Relaxed structures from a DFT study of C on P's site next to Se on P's site in InP (F-43m)

They can include metastable forms and reference structures, such as a clean host or a free molecule. Learned potentials proposed many of the starting structures, and made any amorphous part.

A periodic cell (CIn128P126Se), relaxed in HSE06:
256
Lattice="-11.8044 11.8044 11.8044 11.8044 -11.8044 11.8044 11.8044 11.8044 -11.8044" pbc="T T T"
P 13.279 7.377 -7.379
P 10.323 10.323 -7.386
In 8.82 8.842 -5.943
In 14.752 8.854 -5.904
In 11.797 11.798 -5.909
In 8.85 14.747 -5.909
P 4.441 7.361 -4.43
P 10.312 7.383 -4.447
P 7.374 10.322 -4.438
P 10.327 13.277 -4.431
In 8.858 5.901 -2.958
In 14.753 5.899 -2.95
In 11.794 8.852 -2.964
In 8.851 11.799 -2.96
In 5.904 14.744 -2.964
In 2.951 17.707 -2.952
In 2.956 5.91 -2.94
In 5.911 8.851 -2.949
In 2.957 11.817 -2.943
P 1.478 1.473 -1.475
P 4.43 4.425 -1.476
P 10.332 4.423 -1.479
P 16.231 4.424 -1.476
P 1.477 7.377 -1.466
P 7.383 7.374 -1.475
P 13.274 7.379 -1.483
P 4.429 10.328 -1.477
P 10.329 10.331 -1.479
P 7.382 13.278 -1.479
P 4.429 16.223 -1.484
P 1.475 19.181 -1.477
In 8.866 2.94 -0.002
In 14.762 2.943 0.005
In 20.655 2.942 0.002
In 2.951 2.951 0.002
In -0.003 5.897 0.007
In 5.908 5.899 0.002
In 11.806 5.901 -0.003
In 17.704 5.899 0.002
In 2.954 8.859 0.008
In 8.857 8.855 0
In 14.753 8.852 -0.004
In 5.906 11.805 0
In 2.951 14.759 0.001
In 5.899 17.704 -0.006
P 4.428 1.474 1.475
P 10.35 1.455 1.468
P 16.233 1.46 1.473
P 22.114 1.454 1.48
P 1.47 4.419 1.479
P 7.386 4.419 1.473
P 13.282 4.425 1.473
P 19.182 4.424 1.475
P -1.476 7.378 1.477
P 4.429 7.376 1.477
P 10.331 7.377 1.475
P 1.47 10.335 1.475
P 7.386 10.334 1.476
P 4.427 13.279 1.474
P 1.474 16.232 1.475
P 4.425 19.181 1.473
In 5.894 -2.945 2.948
In 11.735 -2.855 2.859
In 8.845 0.013 2.945
In 20.62 -0.044 2.937
In 17.701 2.943 2.944
In 11.803 2.952 2.947
In 8.867 11.814 2.949
In -0.007 20.65 2.944
In 2.948 0 2.95
In 14.751 -0.012 2.955
In -0.013 2.937 2.95
In 5.901 2.954 2.951
In -2.952 5.899 2.953
In 2.949 5.899 2.952
In 8.854 5.902 2.951
In 14.753 5.902 2.953
In 0.001 8.854 2.954
In 5.907 8.856 2.952
In 11.806 8.853 2.951
In -2.949 11.808 2.951
In 2.951 11.804 2.953
In -0.003 14.755 2.951
In 5.9 14.755 2.951
In 2.949 17.704 2.953
P 7.368 -4.427 4.425
P 4.427 -1.469 4.432
P 10.319 -1.465 4.438
P 16.26 -1.527 4.352
P 1.474 1.473 4.427
P 7.376 1.48 4.431
P 13.284 1.479 4.422
P 19.18 1.467 4.416
P -1.476 4.424 4.427
P 4.427 4.427 4.428
P 10.328 4.425 4.427
P 16.233 4.425 4.424
P -4.419 7.379 4.432
P 1.476 7.377 4.427
P 7.379 7.377 4.427
P 13.275 7.375 4.431
P -1.473 10.33 4.428
P 4.427 10.327 4.427
P 10.331 10.329 4.426
P -4.425 13.283 4.425
P 1.474 13.278 4.428
P 7.376 13.277 4.424
P -1.477 16.233 4.424
P 4.423 16.223 4.431
In 8.834 -2.95 5.899
In 5.896 0.014 5.913
In 11.806 0.021 5.9
In 17.706 -0.033 5.862
In 2.95 2.951 5.905
In 8.848 2.96 5.909
In 14.759 2.952 5.903
In -5.9 5.901 5.9
In 0.001 5.901 5.905
In 5.898 5.908 5.908
In 11.794 5.904 5.912
In 2.958 8.846 5.909
In -2.938 8.852 5.912
In 8.853 8.852 5.906
In -5.899 11.808 5.899
In 0.007 11.798 5.909
In 5.901 11.801 5.907
In 2.952 14.741 5.914
In 8.848 14.747 5.901
In -2.945 14.754 5.901
In -0.003 17.705 5.901
In 5.895 17.701 5.905
In 14.847 -2.855 5.971
P 4.424 -4.427 7.378
P 10.324 -4.412 7.383
P 1.474 -1.474 7.375
P 7.375 -1.47 7.381
P 13.268 -1.465 7.387
P 4.431 1.495 7.396
P 10.326 1.48 7.381
P 16.238 1.455 7.356
P -4.424 4.423 7.374
P 1.478 4.428 7.379
P 7.373 4.433 7.385
P 13.279 4.425 7.378
P -7.377 7.377 7.375
P -1.455 7.383 7.395
P 4.429 7.378 7.388
P 10.313 7.373 7.393
P -4.423 10.331 7.378
P 1.483 10.323 7.384
P 7.377 10.327 7.379
P -1.472 13.277 7.379
P 4.422 13.259 7.396
P -4.426 16.232 7.372
P 1.475 16.228 7.378
P 7.377 16.228 7.376
In 0.001 2.95 8.847
In -2.945 5.901 8.849
In -5.902 8.855 8.849
In -5.899 14.756 8.846
In 8.845 -5.908 8.861
In 11.808 -2.95 8.872
In 5.898 -2.95 8.854
In 2.951 0.004 8.851
In 8.847 0.01 8.859
In 5.893 2.99 8.889
In 11.797 2.96 8.858
In 2.953 5.895 8.87
In 8.82 5.912 8.887
In 0.041 8.842 8.886
In 5.906 8.858 8.872
In 11.8 8.852 8.853
In -2.942 11.799 8.856
In 2.965 11.761 8.891
In 8.853 11.802 8.854
In 0.007 14.747 8.856
In 5.9 14.746 8.856
P 10.33 -7.381 10.329
P 7.376 -4.425 10.33
P 4.426 -1.473 10.329
P 10.325 -1.47 10.331
P 1.477 1.479 10.327
P 7.373 1.485 10.333
P 13.276 1.48 10.33
P -1.47 4.428 10.328
P 10.321 4.433 10.333
P -4.428 7.374 10.323
P -7.379 10.334 10.321
P -1.464 10.322 10.332
P 10.327 10.327 10.329
P -4.424 13.278 10.325
P 1.486 13.272 10.331
P 7.376 13.274 10.331
P 4.446 4.482 10.379
P 1.536 7.394 10.374
P 7.336 7.371 10.37
P 4.414 10.272 10.382
In 8.852 -2.95 11.808
In 0.003 0.003 11.801
In 5.899 0.007 11.807
In 11.794 0.014 11.81
In -2.944 2.952 11.801
In 2.957 2.966 11.786
In 8.817 2.99 11.814
In 0.034 5.9 11.779
In 11.798 5.908 11.808
In -8.855 8.856 11.799
In -2.954 8.851 11.795
In 8.834 8.858 11.8
In -5.902 11.805 11.8
In 0.04 11.772 11.804
In 5.907 11.776 11.799
In 11.799 11.801 11.805
In 5.742 6.094 11.964
In 3.155 8.647 11.977
P 4.425 -4.426 13.281
P 1.476 -1.475 13.278
P 7.377 -1.473 13.281
P -1.455 1.495 13.283
P 4.428 1.489 13.278
P 10.31 1.495 13.275
P -4.427 4.425 13.276
P 1.524 4.473 13.284
P 7.328 4.482 13.26
P -1.473 7.361 13.265
C 4.45 7.378 13.256
P 10.318 7.378 13.277
P -10.329 10.327 13.279
P -4.425 10.328 13.278
P 1.55 10.277 13.25
P 7.324 10.272 13.293
In 3.252 5.989 14.454
In 5.73 8.647 14.551
In 2.963 0.001 14.744
In 0.048 2.974 14.744
In 5.92 2.967 14.749
In -2.963 5.911 14.75
In 5.906 -2.952 14.758
In 8.836 5.895 14.753
P 4.428 -1.475 16.23
P 1.483 1.474 16.224
P -1.479 4.42 16.21
P 4.422 4.473 16.182
Se 1.515 7.365 16.192
P 7.332 7.394 16.17
In 2.951 -2.951 17.704
In 0.003 0 17.703
In 2.963 2.974 17.658
In 5.927 5.9 17.672
In -0.07 5.824 17.777
P 1.475 -1.476 19.18
P -1.473 1.476 19.179
P 4.423 1.495 19.161
P 1.496 4.42 19.186
In 2.953 0.009 20.643
In 0.001 2.943 20.662

A periodic cell (CIn128P126Se), relaxed in DD-r2SCAN (10.3% exact exchange):
256
Lattice="-11.784 11.784 11.784 11.784 -11.784 11.784 11.784 11.784 -11.784" pbc="T T T"
P 13.256 7.365 -7.366
P 10.304 10.306 -7.372
In 11.781 5.891 -5.893
In 17.668 5.887 -5.889
In 8.805 8.828 -5.933
In 14.726 8.839 -5.893
In 11.777 11.779 -5.899
In 8.834 14.722 -5.898
P 13.255 4.417 -4.418
P 4.433 7.348 -4.421
P 10.293 7.371 -4.439
P 7.361 10.304 -4.43
P 10.309 13.255 -4.423
In 8.842 5.891 -2.952
In 11.773 8.837 -2.959
In 8.835 11.78 -2.955
In 5.893 14.719 -2.959
In 2.951 5.901 -2.934
In 14.727 5.89 -2.944
In 5.9 8.836 -2.943
In 2.951 11.797 -2.938
In 2.945 17.677 -2.946
P 1.475 1.471 -1.471
P 4.422 4.418 -1.472
P 10.314 4.416 -1.475
P 16.203 4.417 -1.473
P 1.474 7.365 -1.463
P 7.369 7.362 -1.471
P 13.25 7.368 -1.48
P 4.42 10.31 -1.474
P 10.31 10.314 -1.476
P 7.368 13.256 -1.476
P 4.421 16.196 -1.482
P 1.472 19.149 -1.474
In 5.891 0.002 -0.004
In 23.563 -0.003 0.001
In 2.946 2.946 0.003
In 8.85 2.935 -0.001
In 14.736 2.939 0.006
In 20.619 2.938 0.002
In -0.004 5.887 0.008
In 5.897 5.89 0.003
In 11.785 5.892 -0.002
In 17.673 5.89 0.002
In 2.948 8.845 0.009
In 8.841 8.84 0
In 14.727 8.838 -0.004
In 5.895 11.786 0
In 2.945 14.734 0.001
In 5.888 17.674 -0.005
P 1.472 -1.474 1.473
P 7.366 -1.474 1.471
P 4.42 1.473 1.473
P 10.332 1.453 1.466
P 16.205 1.459 1.471
P 22.076 1.452 1.478
P 1.467 4.411 1.477
P 7.373 4.412 1.471
P 13.258 4.419 1.471
P -1.474 7.366 1.475
P 4.421 7.364 1.475
P 10.312 7.365 1.473
P 1.466 10.318 1.473
P 7.372 10.318 1.474
P 4.418 13.257 1.472
P 1.471 16.204 1.473
P 4.417 19.148 1.471
In 5.883 -2.939 2.944
In 11.715 -2.849 2.854
In 2.943 0 2.946
In 8.829 0.013 2.941
In 20.584 -0.043 2.933
In -0.013 2.932 2.946
In 5.89 2.95 2.946
In 11.782 2.948 2.942
In 17.67 2.939 2.939
In -2.948 5.89 2.949
In 2.943 5.89 2.948
In 8.838 5.893 2.947
In 14.727 5.893 2.949
In 0.001 8.839 2.949
In 5.897 8.842 2.948
In 11.785 8.839 2.946
In -2.944 11.789 2.946
In 2.946 11.784 2.949
In 8.851 11.794 2.944
In -0.003 14.731 2.947
In 5.889 14.73 2.946
In 2.944 17.674 2.949
In -0.007 20.615 2.94
In 14.725 -0.01 2.951
P 16.231 -1.524 4.345
P 7.355 -4.419 4.418
P 4.419 -1.466 4.425
P 10.302 -1.462 4.431
P 1.471 1.472 4.421
P 7.363 1.478 4.423
P 13.261 1.477 4.415
P 19.146 1.466 4.409
P -1.474 4.417 4.42
P 4.419 4.42 4.421
P 10.31 4.418 4.42
P 16.205 4.419 4.417
P -4.412 7.368 4.425
P 1.473 7.365 4.42
P 7.366 7.365 4.42
P 13.251 7.363 4.424
P -1.471 10.314 4.421
P 4.419 10.31 4.419
P 10.312 10.312 4.419
P -4.418 13.261 4.418
P 1.471 13.256 4.421
P 7.363 13.255 4.417
P -1.475 16.205 4.417
P 4.414 16.195 4.425
In 8.818 -2.944 5.889
In 5.885 0.014 5.903
In 11.786 0.022 5.89
In 17.675 -0.032 5.852
In 2.945 2.947 5.895
In 14.733 2.948 5.894
In 8.832 2.956 5.899
In -5.89 5.892 5.891
In 0.001 5.891 5.895
In 5.887 5.899 5.899
In 11.773 5.895 5.902
In -2.934 8.838 5.903
In 2.952 8.831 5.899
In 8.837 8.838 5.896
In -5.89 11.788 5.89
In 0.006 11.779 5.899
In 5.89 11.781 5.897
In -2.941 14.73 5.892
In 2.946 14.716 5.905
In 8.833 14.722 5.891
In 14.822 -2.849 5.961
P 16.209 1.453 7.343
P 13.277 -7.371 7.369
P 4.416 -4.418 7.366
P 10.306 -4.403 7.37
P 1.471 -1.471 7.363
P 7.362 -1.467 7.369
P 13.244 -1.462 7.374
P 4.423 1.494 7.384
P 10.307 1.478 7.368
P -4.417 4.416 7.362
P 1.475 4.421 7.367
P 7.36 4.426 7.373
P 13.255 4.418 7.366
P -7.365 7.365 7.363
P -1.453 7.371 7.382
P 4.421 7.366 7.376
P 10.294 7.361 7.381
P -4.417 10.314 7.366
P 1.48 10.306 7.371
P 7.364 10.31 7.367
P 4.413 13.237 7.384
P -1.47 13.255 7.367
P -4.419 16.205 7.36
P 7.364 16.2 7.364
In 8.83 -5.897 8.846
In 5.887 -2.944 8.84
In 2.945 0.004 8.836
In 8.831 0.011 8.844
In 0 2.945 8.832
In 11.776 2.956 8.844
In -2.94 5.891 8.834
In -5.893 8.84 8.834
In 11.779 8.838 8.838
In -2.938 11.78 8.841
In 8.837 11.783 8.839
In -5.889 14.731 8.832
In 0.006 14.722 8.842
In 5.889 14.722 8.841
In 11.787 -2.944 8.857
In 5.882 2.985 8.875
In 2.947 5.886 8.855
In 8.804 5.903 8.872
In 0.04 8.828 8.871
In 5.895 8.844 8.857
In 2.959 11.741 8.876
P 10.312 -7.368 10.311
P 7.363 -4.416 10.312
P 4.417 -1.47 10.312
P 10.307 -1.467 10.314
P 1.473 1.477 10.31
P 7.36 1.483 10.316
P 13.252 1.478 10.313
P -1.468 4.421 10.311
P 10.303 4.426 10.316
P -4.421 7.362 10.306
P -7.367 10.318 10.303
P -1.463 10.304 10.315
P 10.309 10.31 10.312
P 1.483 13.25 10.313
P -4.417 13.256 10.308
P 7.362 13.252 10.313
P 4.438 4.475 10.361
P 1.532 7.382 10.356
P 7.323 7.359 10.353
P 4.405 10.256 10.364
In 8.836 -2.944 11.789
In 0.002 0.004 11.782
In 5.888 0.008 11.788
In 11.772 0.014 11.79
In -2.94 2.947 11.781
In 2.951 2.962 11.767
In 8.801 2.985 11.794
In 0.033 5.89 11.759
In 11.777 5.899 11.788
In -8.84 8.842 11.779
In -2.949 8.836 11.775
In 8.819 8.844 11.78
In 0.04 11.752 11.785
In 5.897 11.757 11.779
In 5.732 6.083 11.943
In 3.148 8.635 11.955
P 7.314 4.475 13.238
P -1.471 7.348 13.243
C 4.442 7.367 13.234
P 1.547 10.26 13.228
P 7.364 -7.367 13.257
P 4.417 -4.418 13.259
P 1.473 -1.472 13.256
P 7.364 -1.47 13.258
P -1.453 1.494 13.261
P 4.42 1.487 13.256
P 10.292 1.494 13.253
P -4.42 4.418 13.254
P 1.52 4.466 13.263
P 10.3 7.366 13.255
P 7.312 10.256 13.27
In 3.244 5.979 14.431
In 5.72 8.635 14.528
In 5.895 -2.946 14.733
In 2.957 0.002 14.719
In 0.047 2.97 14.719
In 5.909 2.962 14.725
In -2.959 5.901 14.725
In 8.821 5.886 14.729
P 7.319 7.382 16.144
P 4.42 -1.472 16.203
P 1.479 1.472 16.197
P -1.477 4.413 16.182
P 4.413 4.466 16.155
Se 1.512 7.352 16.164
In 2.957 2.97 17.629
In 5.916 5.89 17.642
In 2.945 -2.945 17.674
In 0.003 0.001 17.673
In -0.071 5.815 17.746
P 1.472 -1.472 19.148
P -1.471 1.474 19.146
P 4.415 1.494 19.129
In 2.947 0.01 20.608
In 0.001 2.938 20.627

A periodic cell (CIn128P126Se), relaxed in r2SCAN:
256
Lattice="-11.8135 11.8135 11.8135 11.8135 -11.8135 11.8135 11.8135 11.8135 -11.8135" pbc="T T T"
P 13.289 7.384 -7.384
P 10.33 10.331 -7.391
In 11.81 5.906 -5.908
In 17.712 5.902 -5.904
In 8.827 8.85 -5.947
In 14.763 8.861 -5.908
In 11.806 11.808 -5.913
In 8.856 14.759 -5.913
P 10.319 7.389 -4.45
P 13.289 4.428 -4.429
P 4.444 7.367 -4.432
P 7.379 10.33 -4.441
P 10.335 13.288 -4.434
In 8.864 5.906 -2.959
In 14.764 5.905 -2.952
In 5.915 8.859 -2.95
In 11.802 8.86 -2.966
In 8.857 11.809 -2.962
In 5.908 14.756 -2.966
In 2.952 17.721 -2.954
In 2.958 5.916 -2.941
In 2.958 11.827 -2.945
P 1.479 1.475 -1.475
P 4.433 4.429 -1.476
P 10.34 4.428 -1.479
P 16.243 4.428 -1.476
P 1.477 7.383 -1.466
P 7.388 7.381 -1.475
P 13.284 7.386 -1.484
P 4.431 10.336 -1.478
P 10.336 10.339 -1.479
P 7.386 13.289 -1.479
P 4.432 16.236 -1.485
P 1.476 19.197 -1.478
In 5.906 0.002 -0.004
In 23.622 -0.003 0.001
In 8.872 2.942 -0.001
In 14.773 2.946 0.006
In 20.671 2.945 0.002
In 2.953 2.954 0.002
In -0.004 5.902 0.008
In 5.912 5.905 0.003
In 11.814 5.907 -0.002
In 17.718 5.905 0.002
In 2.955 8.867 0.009
In 8.863 8.863 0
In 14.764 8.86 -0.004
In 5.91 11.815 0
In 2.953 14.771 0.001
In 5.903 17.718 -0.005
P 1.476 -1.478 1.477
P 7.384 -1.477 1.475
P 4.431 1.476 1.477
P 10.358 1.456 1.47
P 16.245 1.462 1.475
P 22.131 1.456 1.482
P 1.471 4.423 1.481
P 7.392 4.423 1.475
P 13.292 4.43 1.475
P 19.196 4.428 1.477
P -1.478 7.384 1.479
P 4.432 7.383 1.479
P 10.338 7.383 1.477
P 1.47 10.344 1.477
P 7.391 10.343 1.478
P 4.429 13.29 1.475
P 1.475 16.245 1.476
P 4.428 19.196 1.474
In 11.744 -2.856 2.861
In 8.851 0.014 2.948
In 20.635 -0.043 2.94
In 17.714 2.946 2.947
In 11.811 2.955 2.95
In -0.007 20.667 2.947
In 5.898 -2.947 2.951
In 2.95 0 2.953
In 14.762 -0.01 2.958
In -0.013 2.939 2.953
In 5.905 2.957 2.954
In -2.955 5.905 2.956
In 2.95 5.905 2.955
In 8.86 5.908 2.954
In 14.764 5.907 2.956
In 0.001 8.861 2.957
In 5.911 8.864 2.955
In 11.815 8.861 2.954
In -2.952 11.818 2.954
In 2.953 11.814 2.956
In 8.874 11.824 2.952
In -0.003 14.768 2.954
In 5.904 14.767 2.954
In 2.951 17.718 2.956
P 7.373 -4.43 4.429
P 4.43 -1.469 4.436
P 10.327 -1.465 4.443
P 16.273 -1.528 4.355
P 1.475 1.475 4.432
P 7.381 1.482 4.435
P 13.294 1.481 4.426
P 19.194 1.469 4.42
P -1.478 4.428 4.431
P 4.43 4.432 4.432
P 10.336 4.43 4.431
P 16.245 4.43 4.428
P -4.423 7.386 4.436
P 1.477 7.384 4.431
P 7.384 7.383 4.431
P 13.284 7.382 4.436
P -1.475 10.339 4.432
P 4.43 10.336 4.431
P 10.338 10.337 4.431
P -4.429 13.294 4.429
P 1.475 13.289 4.432
P 7.381 13.288 4.428
P -1.479 16.246 4.428
P 4.425 16.236 4.436
In 8.84 -2.952 5.904
In 5.9 0.014 5.918
In 11.815 0.022 5.905
In 17.719 -0.032 5.867
In 2.952 2.954 5.91
In 8.854 2.963 5.914
In 14.77 2.955 5.909
In -5.905 5.907 5.906
In 0 5.906 5.91
In 5.902 5.913 5.913
In 11.803 5.91 5.917
In -2.941 8.86 5.918
In 2.96 8.853 5.914
In 8.86 8.86 5.911
In -5.905 11.817 5.904
In 0.006 11.808 5.914
In 5.905 11.811 5.912
In -2.948 14.766 5.906
In 2.953 14.753 5.92
In 8.855 14.759 5.906
In 14.859 -2.856 5.976
P 13.311 -7.39 7.388
P 4.427 -4.429 7.385
P 10.331 -4.414 7.389
P 1.474 -1.474 7.381
P 7.381 -1.471 7.387
P 13.277 -1.465 7.393
P 4.434 1.498 7.402
P 10.333 1.482 7.387
P 16.25 1.456 7.362
P -4.428 4.428 7.38
P 1.479 4.432 7.385
P 7.378 4.437 7.391
P 13.289 4.43 7.384
P -7.384 7.383 7.382
P -1.457 7.389 7.401
P 4.432 7.384 7.395
P 10.32 7.379 7.4
P -4.428 10.34 7.384
P 1.483 10.331 7.39
P 7.383 10.336 7.385
P -1.473 13.288 7.385
P 4.424 13.27 7.403
P -4.43 16.245 7.379
P 7.383 16.241 7.383
In 8.852 -5.912 8.868
In 5.902 -2.951 8.862
In 11.816 -2.952 8.88
In 2.953 0.004 8.858
In 8.853 0.011 8.867
In 0 2.953 8.855
In 5.897 2.993 8.897
In 11.806 2.963 8.866
In -2.948 5.906 8.856
In 2.954 5.9 8.877
In 8.826 5.917 8.894
In 0.04 8.85 8.893
In -5.908 8.863 8.857
In 5.91 8.866 8.879
In 11.809 8.86 8.86
In -2.945 11.809 8.863
In 2.966 11.771 8.898
In 8.859 11.812 8.861
In -5.904 14.768 8.854
In 0.006 14.759 8.864
In 5.904 14.758 8.863
P 10.337 -7.386 10.337
P 7.382 -4.427 10.338
P 4.429 -1.473 10.338
P 10.333 -1.471 10.339
P 1.477 1.481 10.336
P 7.378 1.487 10.342
P 13.285 1.482 10.338
P -1.472 4.432 10.337
P 10.329 4.437 10.342
P -4.432 7.381 10.332
P -7.385 10.343 10.329
P -1.466 10.33 10.341
P 10.335 10.336 10.337
P -4.428 13.289 10.334
P 1.486 13.283 10.339
P 7.381 13.285 10.339
P 4.449 4.486 10.387
P 1.536 7.401 10.382
P 7.341 7.377 10.379
P 4.416 10.281 10.39
In 8.858 -2.951 11.818
In 0.002 0.004 11.811
In 5.903 0.008 11.817
In 11.802 0.014 11.82
In -2.948 2.954 11.811
In 2.958 2.97 11.796
In 8.823 2.993 11.823
In 0.033 5.905 11.789
In 11.806 5.913 11.818
In -8.862 8.864 11.808
In -2.957 8.859 11.805
In 8.841 8.866 11.81
In 0.04 11.781 11.814
In 5.911 11.786 11.809
In 5.747 6.098 11.973
In 3.155 8.656 11.985
P 4.428 -4.429 13.292
P 1.477 -1.476 13.289
P 7.382 -1.473 13.291
P -1.457 1.497 13.294
P 4.431 1.491 13.289
P 10.317 1.498 13.286
P -4.431 4.429 13.287
P 1.524 4.477 13.296
P 7.333 4.486 13.271
P -1.475 7.367 13.276
C 4.454 7.386 13.266
P 10.325 7.384 13.288
P 1.552 10.286 13.261
P 7.33 10.281 13.304
In 3.252 5.995 14.468
In 5.735 8.656 14.565
In 5.91 -2.954 14.77
In 2.964 0.002 14.756
In 0.047 2.977 14.756
In 5.924 2.97 14.762
In -2.966 5.916 14.762
In 8.843 5.9 14.766
P 4.431 -1.476 16.243
P 1.483 1.475 16.237
P -1.481 4.424 16.222
P 4.424 4.477 16.196
Se 1.516 7.37 16.204
P 7.338 7.401 16.184
In 2.953 -2.953 17.719
In 0.003 0.001 17.717
In 2.964 2.977 17.673
In 5.931 5.905 17.686
In -0.071 5.829 17.791
P 1.476 -1.476 19.196
P -1.475 1.478 19.195
P 4.426 1.497 19.177
In 2.955 0.01 20.66
In 0.001 2.946 20.679
